Computed values

1. ordered Ba2Sb0.75P0.25 [Amm2, No. 38]: hybrid DFT (HSE06) (remark: doubtful) density of electronic states g(E) within roughly 0.4 eV on either side of the Fermi level 0.404 states/eV per atom
2. Na2Li2CaP2 [R-3m, No. 166], in the unit cell of Na2Li2SrP2: DFT (r2SCAN) lowest optical-branch frequency at the BZ center (negative for an imaginary mode) 121.4 cm-1, mean electronic dielectric constant ε∞ 6.638, isotropically averaged refractive index n(λ → ∞) 2.576
3. Y3Fe2Cd [P4/mmm, No. 123]: DFT-PBEsol polycrystalline transverse sound velocity 1.989 km/s, θD^el 241.5 K
4. FeCo2Ir6 [P-31m, No. 162]: DFT (LDA) (remark: not the ground state; doubtful: it includes the strain energy of another functional's geometry) excess enthalpy over a mechanical mixture of P-3m1 FeIr2 and P-3m1 CoIr2 -5.968 meV per atom
5. In2B2NSb3 [P3m1, No. 156]: hybrid DFT (HSE06) computed electronic band gap 0.00 eV
6. LaCd [Cmcm, No. 63]: MACE-MPA-0 (machine-learned potential) formation enthalpy -0.29 eV/atom
7. Ir3Se8 [R-3, No. 148]: DFT (r2SCAN) C33 150.4 GPa, C44 81.25 GPa, Poisson's ratio (Voigt–Reuss–Hill average) 0.231, speed of sound (longitudinal, polycrystalline) 4.442 km/s, polycrystalline transverse sound velocity 2.626 km/s, θD^el 319.9 K
8. RuTiAl [I4mm, No. 107]: SevenNet-l3i5 (machine-learned potential) lowest optical-branch frequency at the BZ center (negative for an imaginary mode) 103.7 cm-1